{"formula": "Si: silicon with 1 B and 1 P added, and 4 Si removed, structure 9123a6", "xc": "r²SCAN", "energy relative to the starting structure [eV]": -0.45}